First-principles data

Within GAM, F$_6$MoSr in R$\bar{3}$, No. 148 is found to have a spin polarisation in the vicinity of the Fermi level of 100 % and a maximum spin magnetic moment on a single atom of 1.769 μ_B. A neutral Ga vacancy in Ti4GaC2 in Cmcm (42-atom cell, from the pure elements) was studied in r²SCAN+SOC (remark: doubtful: it includes the strain energy of another functional's geometry), where its defect formation energy equals 2.68 eV. Within DFT (LDA), the (110) surface of ZrAlMoN3 in I4mm (4.3 Å film) is found to have a surface formation energy of 1.56 J m-2. Within DFT (r2SCAN), Cd$_8$S$_2$Se$_3$Te$_5$Zn$_2$ in C2, No. 5 is found to have a density of 5.478 g/cm3, a ⟨d$_{NN}$⟩ of 2.626 Å, an a-axis lattice constant of 6.203 Å, a unit-cell parameter b of 31.04 Å, a lattice parameter c of 6.201 Å and a ∠(a, c) of the conventional cell of 90.13 degrees. Within DFT (r2SCAN), an As-on-Si substitution (site 1 of 8) in CSi$_8$Sn in P1, No. 1 (1 in 32) is found to have an a-axis lattice constant of 3.771 Å, a unit-cell parameter b of 5.322 Å, a lattice parameter c of 10.06 Å, a ⟨d$_{NN}$⟩ (dopant site, 4-fold coordination) of 2.505 Å and a ΔV/V (per-atom volumes) of 0.269 %. Within DFT (r2SCAN), CdMg$_3$O$_5$Zn in P1, No. 1 is found to have a median photon energy of the optical transitions of 8.722 eV and an enthalpy of mixing ΔH$_{mix}$ from the I$\bar{4}$ end members CdZn$_4$O$_5$ and CdMg$_4$O$_5$ of -3.621 meV per atom. Within SevenNet-0 (machine-learned potential), As$_4$BaCo$_6$ in I4/mmm, No. 139 (remark: without LO-TO splitting) is found to have a highest-frequency Γ mode without LO–TO splitting of 276 1/cm. Within r²SCAN+rVV10, the (001) NbNi$_2$Rh surface in Pmmn, No. 59 (4.6 Å film) is found to have a surface formation energy of 3.00 J m-2. the (101) Al$_5$Co$_4$Ta surface in P4/mmm, No. 123 (11.1 Å film) was studied in vdW-DF, where its density of states within about 0.2 eV of the Fermi energy equals 0.654 states/eV per atom. Within DFT (r2SCAN), the (001) AgAu$_2$CuSn$_2$ surface in Immm, No. 71 (20.3 Å film) is found to have a calculated E$_{gap}$ of 0.00 eV. Hf$_7$Ni$_9$Ti$_2$ in Cm, No. 8 was studied in DFT (r2SCAN), where its average volume per atom equals 15.3 Å^3/atom. A B-on-Si substitution in stannite Cu$_2$SiTe$_4$Zn in I$\bar{4}$2m, No. 121 (1 in 4) was studied in DFT (r2SCAN), where its substitution energy E$_{sub}$ equals 1.08 eV.